OsAl (Pm-3m), In impurity, element-rich limits at μi = μi(pure element) or where a vacancy formation energy reaches zero, other compounds neglected by PBEsol on r2SCAN geometries (remark: the same calculation in r2SCAN missed its lab check; this route is in doubt) => activation energy for Os-vacancy-mediated diffusion at equilibrium under Os-rich conditions, referenced to the most stable site 4.30 eV, Q (V_Al mechanism, equilibrium, Os-rich, from the most stable site) 6.55 eV, Q (V_Os mechanism, equilibrium, Al-rich, from the most stable site) 3.59 eV, activation energy for Al-vacancy-mediated diffusion at equilibrium under Al-rich conditions, referenced to the most stable site 8.66 eV